Computed values

DFT (r2SCAN) predicts that wurtzite AlN with Ca on 16.7% of the cation sites and Sn on 16.7% of the cation sites (stress-free, one quasi-random Al32Ca8Sn8N48 cell) has a clamped static relative permittivity perpendicular to the c axis of 9.51 and a static dielectric tensor component ε_33 at fixed strain of 11.24.